Computed values

Q: What does r²SCAN give for B on Si's site at the C core of the basal 90° Shockley partial in carborundum (P6₃mc) (4H polytype, Burgers vector 1/3⟨1-100⟩, line along ⟨11-20⟩, glide plane (0001), core structure: glide set, with the single-period reconstruction, one defect per 12.3 Å of line) (remark: this method missed its lab check in Si)?
A: The binding energy to the dislocation (positive if they attract, Fermi level 0.51 eV above the valence band) is 0.99 eV and the binding energy to the dislocation (positive if they attract, Fermi level 2.07 eV above the valence band) is 0.54 eV.